DFT results

| compound | space group | case | theory | surface energy [J m-2] | lab value |
|---|---|---|---|---|---|
| rhombohedral Bi | R-3m | (0001)-oriented surface | r²SCAN | 0.17 | Bi (phase not stated): mean surface energy = 0.5 J/m² (513 K) |
| In$_{3}$O$_{2}$Ti$_{9}$ | C2/m | (111)-oriented surface | r²SCAN | 1.62 | - |
| Se$_{7}$TeZn$_{8}$ | F-43m | (100)-oriented surface | r²SCAN | 0.55 | - |
| Bi$_{2}$LiNi | P-3m1 | (10-13)-oriented surface, no spin | r²SCAN | 0.53 | - |
| IrNi$_{15}$O$_{48}$Sr$_{16}$ | P-1 | (111)-oriented surface | r2SCAN+U | 1.11 | - |
| Mg3Te2Se | Cmc21 | (010) surface | r2SCAN+rVV10 | 0.48 | - |
| MnP-type IrSi | Pnma | (001)-oriented surface | LDA | 2.51 | - |
| Ti5Se4 | I4/m | (210) surface | r²SCAN | 0.62 | - |